At the DFT-HSE06 level, neutral v_Al (site 2 of 2) in Al3 N7 Sc4 (C2/m) (42-atom supercell) (remark: doubtful: the moment doesn't fit the electron count, so bands are partly filled on this k-mesh) shows a calculated largest energy gap near the Fermi level of 1.475 eV, a calculated ε(lowest unoccupied) − ε(highest occupied) of 0.000 eV, a total magnetization of the cell of 2 μB and a highest spin magnetic moment among all atomic sites of 0.376 μB.
According to r²SCAN+rVV10, the (010) surface of V3Mo (Immm) (12.8 Å film) has an average DOS within approximately ±0.2 eV of the Fermi level of 1.359 states/eV per atom.
According to r²SCAN+SOC, As_P (next to 3 Hf, 1 Sc and 2 Y) in Hf2 P4 Sc1 Y1 (P2/m) (1 in every 16 substituted) (remark: doubtful: it includes the strain energy of another functional's geometry) has a substitutional energy of 0.42 eV.
According to HISS, a neutral Ni vacancy in IrNiGe2Si2 (R-3m) (24-atom cell) has an average DOS within approximately ±0.4 eV of the Fermi level of 0.209 states/eV per atom.